Calculated properties

| Compound | Symmetry | System | Method | Result |
|---|---|---|---|---|
| tetragonal ScZrAl | I4mm | - | r²SCAN | bulk modulus 87 GPa |
| monoclinic Na₂Lu(CO₃)₂F | C2/c | - | r2SCAN shifted to the HSE06 gap | onset of direct absorption at 1 per μm 6.96 eV; calculated onset above band gap 0.14 eV; onset of direct absorption at 10 per μm 8.26 eV; direct absorption at 589 nm 0.00 per μm; efficiency of an ideal solar cell 0.5 μm thick by direct absorption 0.0 % |
| YAlSe3 | Cmc21 | - | r2SCAN+rVV10 shifted to the HSE06 gap | refractive index at 589 nm (along a) 2.58; refractive index at 589 nm (along b) 2.47; refractive index at 589 nm (along c) 2.59 |
| TlVPS5 | C2/m | - | r²SCAN | hole mass (along b) 0.93 m_e; hole mass (at 19° from the normal to the ab plane) 5.5 m_e; hole mass (at 19° from a) 16 m_e |
| monoclinic BaSb₂O₄ | C2/m | 121Sb Mössbauer spectroscopy | r2SCAN+rVV10 | mean isomer shift against InSb -2.25 mm/s |
| monoclinic Sc₄Pd₃Zn₂ | C2/m | - | r²SCAN | plasma frequency 3.53 eV; rms Fermi velocity 3.95 ×10⁵ m/s; resistivity times mean free path 16.9 ×10⁻¹⁶ Ω m²; lowest plasma frequency 3.25 eV; highest plasma frequency 3.93 eV; resistivity times mean free path along best axis 14.7 ×10⁻¹⁶ Ω m² |
| trigonal RbSrBiBr₆ | P3̄1c | - | HSE | calculated band gap 4.68 eV |
| orthorhombic YBe₂B₄O₈(BO₃) | Pna2₁ | - | HSE | calculated least direct gap 7.27 eV; calculated band gap with spin-orbit coupling 7.25 eV |
| cubic Sc₂CuIn | Fm3̄m | - | r²SCAN | energy of formation -0.37 eV/atom |
| rhombohedral InNbO₃ | R3̄ | - | r²SCAN | mean Bader charge (In) 0.84 e; mean Bader charge (Nb) 2.81 e; mean Bader charge (O) -1.22 e |
| La6IrCl11 | C2/m | - | r2SCAN+rVV10 | electrons per atom (filled shells, Cl 3p) 5.4; band centre from the valence band top (filled shells, Cl 3p) -5.48 eV |
| orthorhombic FeNbO₄ | Pnc2 | - | r2SCAN+U | mean Bader basin volume (Fe) 7.7 Å³; mean Bader basin volume (Nb) 9.1 Å³; mean Bader basin volume (O) 12.2 Å³ |
| monoclinic Li₂CoSnS₄ | Pc | - | r²SCAN | field gradient Vzz (Co) -1.42 ×10²¹ V/m²; field gradient's asymmetry (Co) 0.67; quadrupole coupling size (Co) 14.4 MHz; highest NQR line (Co) 2.93 MHz; field gradient Vzz (Sn) -0.75 ×10²¹ V/m²; field gradient's asymmetry (Sn) 0.20 |
| Ba4TeI4 | C2/m | - | r2SCAN+rVV10 | permittivity at 633 nm (ε1) 1.1; permittivity at 633 nm (ε2) 0.64 |
| monoclinic Ca₂ScPt₂ | C2/c | - | r²SCAN | resistivity times mean free path along worst axis 32.6 ×10⁻¹⁶ Ω m² |
| Ag2V3PoS6 | P-62m | - | r2SCAN shifted to the HSE06 gap | calculated onset above band gap 0.06 eV; onset of direct absorption at 10 per μm 1.01 eV; direct absorption at 589 nm 35 per μm; efficiency of an ideal solar cell 0.5 μm thick by direct absorption 22.0 % |
| hexagonal Mg₃Ga₄Ge₂ | P6̄2m | - | r²SCAN | permittivity at 633 nm (ε1) -3.9; permittivity at 633 nm (ε2) 48 |
| tetragonal NiRh₄CuAl₂ | P4/mmm | - | r²SCAN | log moment slope with log volume 0.95; hydrostatic bulk modulus 216 GPa |
| orthorhombic Ba₂Sr₅Ca₆ | Pbam | - | r²SCAN | volume 54.1 Å³/atom |
| ZrTiFe | Imma | - | r²SCAN | field gradient Vzz (Zr) 2.50 ×10²¹ V/m²; field gradient's asymmetry (Zr) 0.31; quadrupole coupling size (Zr) 10.6 MHz; highest NQR line (Zr) 3.13 MHz; field gradient Vzz (Ti) -1.94 ×10²¹ V/m²; field gradient's asymmetry (Ti) 0.67 |
| monoclinic K₂Co(HPO₃)₂·2H₂O | C2/m | - | r2SCAN+U | shear modulus 9.4 GPa; Young's modulus 25.8 GPa; Poisson ratio 0.37; density 2.51 g/cm³; hydrostatic bulk modulus 30.0 GPa; universal anisotropy index 11 |
| tetragonal Ta₅Ru | P4/mmm | - | r²SCAN | electrons per atom (filled shells, Ta 5d) 4.0; band centre from the Fermi level (filled shells, Ta 5d) -2.10 eV; electrons per atom (filled shells, Ru 4d) 7.3; band centre from the Fermi level (filled shells, Ru 4d) -3.17 eV |
| monoclinic ordered ZnGa₁.₅Al₀.₅ | P2₁/m | - | r²SCAN | states at the Fermi level per eV per atom of its element (Zn 3d) 0.009; states at the Fermi level per eV per atom of its element (Ga 4s) 0.059; states at the Fermi level per eV per atom of its element (Ga 4p) 0.23; states at the Fermi level per eV per atom of its element (Al 3p) 0.17 |
| hexagonal La₃AuAl₃Sn₂ | P6̄2m | - | r²SCAN | volume 25.5 Å³/atom |
| tetragonal ThSnS | P4/nmm | - | r²SCAN | energy of formation -1.51 eV/atom |
| CaCoF6 | R-3 | - | r2SCAN+U | net moment 0.12 μB/atom |
| triclinic Mg₂Au₆ZnAl | P1̄ | - | r²SCAN | energy of formation -0.36 eV/atom |
| monoclinic Rb₃CeY₂O₆ | C2/m | - | HSE | sizes of the largest moments within atomic spheres (Ce) 0.93 μB |
| trigonal RbPdIrO₆ | P312 | - | r²SCAN | calculated band gap 0.00 eV |
| cubic AcMn₃Ga₄O₁₂ | Im3̄ | - | r2SCAN+U | electron density of states mass 10 m_e; effective density of conduction states at 300 K 8.5e+20 per cm³; distance to the next conduction band of its spin 0.00 eV; hole mass 4.1 m_e; hole density of states mass 12 m_e; effective density of valence states at 300 K 1.1e+21 per cm³ |
| monoclinic La₆Ir₂Se₃S | C2/m | - | r2SCAN+rVV10 | reflectance (450 nm) 37 %; reflectance (550 nm) 27 %; reflectance (633 nm) 20 %; reflectance (650 nm) 19 % |
| trigonal TlNiAtO₆ | P312 | - | HSE | sizes of the largest moments within atomic spheres (Ni) 1.70 μB |